Calculated properties

DD-PBE0 on HSE06 geometries predicts that Ni_Si in zinc-blende SiGe (an ordered alloy, charge -1, spin 1/2, about Cs symmetry, nucleus: Ni with 4 Ge at 2.29 to 2.35 Å, part of the defect and with the most spin) (remark: transition-metal guests' couplings missed their lab check; not the lowest state that a search found; not HSE06's ground state; the orbital term is left out, and may be large) has a dipolar hyperfine parameter T for ⁶¹Ni (A∥ = A_iso + 2T) of 30.7 MHz.

HSE predicts that Ni on Si's site in Si2N2O (Cmc21) (charge -1, spin 3/2, about C1 symmetry, nucleus: Ni with 1 O at 1.78 Å and 3 N at 1.87 to 1.88 Å, part of the defect and with the most spin) (remark: transition-metal guests' couplings missed their lab check; the orbital term is left out, and may be large) has a dipolar hyperfine parameter T for ⁶¹Ni (A∥ = A_iso + 2T) of -9.66 MHz.

r2SCAN on HSE06 geometries predicts that the (Ga_Si–Ni_i) defect complex in diamond cubic silicon (Fd-3m) (charge 0, spin 1/2, about Cs symmetry, nucleus: Ni with 5 Si at 2.31 to 2.36 Å and 1 Ga at 2.37 Å, part of the defect and with the most spin) (remark: transition-metal guests' couplings missed their lab check; the orbital term is left out, and may be large) has a dipolar hyperfine parameter T for ⁶¹Ni (A∥ = A_iso + 2T) of 23.6 MHz.